| crystal | symmetry | functional | remark | magnetic moment [μB/atom] |
|---|---|---|---|---|
| tetragonal Mn5 Sn7 | I4mm, No. 107 | r2SCAN meta-GGA | the magnetic order is undecided | 0.91 |
| Cu3AsSe4 | I-42m | HSEsol | - | 0.00 |
| orthorhombic Al2 Ge1 Pr2 | Immm, No. 71 | r2SCAN meta-GGA | 4f moments left out | 0.15 |
| tetragonal iron orthotantalate | I41md, No. 109 | r2SCAN meta-GGA | - | 0.00 |